Computed values

crystal & case & method & remark & result \\
\hline
interstitial H atom near the interface of a SiO₂ layer on Si(111) & depth 2.5 Å in Si (interface 2), bonded to 2 Si in charge state +1 and to 1 Si in charge state -1 & r2SCAN & one site in one model; the same calculation in HSE06 missed its lab check & thermodynamic transition level ε(+1/-1) relative to the Si valence band maximum 0.56 eV \\
interstitial H near the interface of pseudomorphic Si on Si0.75Ge0.25(001) & depth 1.3 Å in Si (interface 1), bonded to 2 Si in charge state +1 and to 1 Si in charge state -1 & HSE06 & one site in one model; a metastable level; this method missed its lab check & thermodynamic transition level ε(0/-1) relative to the Si valence band maximum 0.63 eV; trap depth below the Si conduction band, 0/-1 transition 0.35 eV \\
trivalent silicon center bonded to two Si and one O near the interface of (001) silicon with a SiO₂ interlayer capped by HfO₂ (model 2) & 0.6 Å from the bottom SiO₂/Si(001) interface (interface 4), on the Si side & HSE06 & one site in one model; this method failed its lab check & thermodynamic transition level ε(+1/0) relative to the Si valence band maximum 0.20 eV; trap depth below the Si conduction band, +1/0 transition 0.93 eV; E_t − E_v (+1/0), a-HfO₂ 2.93 eV; thermodynamic transition level (+1/0), energy below the conduction band minimum of amorphous HfO₂ 2.62 eV; E_t − E_v (+1/0), a-SiO₂ 3.91 eV; thermodynamic transition level (+1/0), energy below the conduction band minimum of amorphous SiO₂ 3.56 eV \\
an N vacancy near the interface of Si3N4 on Si(111) & 3.6 Å into the amorphous Si3N4 from interface 2, at a site bonded to 3 Si & HSE06 & one site in one model; one charge is only metastable; the glass itself may hold the carrier; includes a wider rearrangement of the stack; its rebonding leaves an atom further out short of a bond; not converged with the cell's size; this method missed its lab check & thermodynamic transition level ε(+3/+1) relative to the Si valence band maximum -0.14 eV; trap depth below the Si conduction band, +3/+1 transition 1.27 eV; E_t − E_v (+3/+1), a-Si₃N₄ 1.19 eV; thermodynamic transition level (+3/+1), energy below the conduction band minimum of amorphous Si₃N₄ 3.26 eV; thermodynamic transition level ε(+1/-1) relative to the Si valence band maximum 1.21 eV; trap depth below the Si conduction band, +1/-1 transition -0.09 eV \\
an N dangling bond (backed by two Si) near the interface of Si4O5N2 on Si(001) & 3.7 Å into the amorphous Si4O5N2 from interface 2 & HSE06 & one site in one model; one charge is only metastable; this method missed its lab check & thermodynamic transition level ε(0/-1) relative to the Si valence band maximum -0.05 eV; trap depth below the Si conduction band, 0/-1 transition 1.17 eV; E_t − E_v (0/-1), a-Si₄O₅N₂ 2.28 eV; thermodynamic transition level (0/-1), energy below the conduction band minimum of amorphous Si₄O₅N₂ 3.72 eV \\
O vacancy near the interface in Hf₀.₅Zr₀.₅O₂/SiO₂/Si(001) & 2.3 Å into the amorphous SiO2 from interface 3, the second interface of SiO2 with Hf0.5Zr0.5O2, at a site bonded to 2 Si & HISS & one site in one model; a metastable level in HSE06; includes a wider rearrangement of the stack; not converged with the cell's size; the same calculation in HSE06 missed its lab check & thermodynamic transition level ε(+2/+1) relative to the Si valence band maximum 1.20 eV \\
near-interfacial oxygen vacancy in the HfO₂/Si(001) system & 1.0 Å into the amorphous HfO2 from interface 2, the lower (001) face of Si against HfO2, at a site bonded to 1 Hf + 1 Si & HSE06 & one site in one model; one charge is only metastable; a lower structure may be missing; this method missed its lab check & thermodynamic transition level ε(+2/+1) relative to the Si valence band maximum -0.02 eV; trap depth below the Si conduction band, +2/+1 transition 1.15 eV; E_t − E_v (+2/+1), a-HfO₂ 2.81 eV; thermodynamic transition level (+2/+1), energy below the conduction band minimum of amorphous HfO₂ 2.74 eV \\
interstitial H atom near the interface of a Si₂N₂O layer on Si(001) & host a-Si₂N₂O, depth from interface 2: 4.3 Å, bonded neighbors: 1 N at q = +1, 2 Si at q = -1 & HSE06 & one site in one model; one charge is only metastable; its depth differs with its charge; this method missed its lab check & thermodynamic transition level ε(+1/-1) relative to the Si valence band maximum 1.20 eV; trap depth below the Si conduction band, +1/-1 transition -0.07 eV; E_t − E_v (+1/-1), a-Si₂N₂O 2.83 eV; thermodynamic transition level (+1/-1), energy below the conduction band minimum of amorphous Si₂N₂O 2.18 eV \\